First-principles data

Q: What does MACE-MPA-0 (machine-learned potential) give for PdAu (Imma)?
A: The total energy with respect to the R-3m-ordered phase is -9.918 meV per atom.

Q: What does PBEsol give for SnGeSe2 (Fd-3m)?
A: The total energy with respect to the R-3m-ordered phase is 0.093 meV per atom.

Task: estimate the LDA result for Pb₂SnCdTe₄ (R3m) (R3m ordered phase, 10% dissimilar pairs) (remark: doubtful: it includes the strain energy of another functional's geometry).
Answer: total energy with respect to the R-3m-ordered phase 2.765 meV per atom

Q: What does MS2 give for SrScS2 (Imma) (C2/m order) (remark: doubtful: it includes the strain energy of another functional's geometry)?
A: The total energy with respect to the R-3m-ordered phase is 75.24 meV per atom.